BiRb₂SbO₄ (space group C2, no. 5) | MS0 | electron effective mass: 1.01 electron masses
RbCsSb₂STe₃ (space group P1, no. 1) | DFT-r2SCAN | electron effective mass: 1.03 electron masses
PbSi₄C₅ (space group P3m1, no. 156) | AK13 | electron effective mass: 0.47 electron masses
lithium calcium phosphide LiCaP (space group P6̄2m, no. 189) | DFT-r2SCAN | electron effective mass: 0.40 electron masses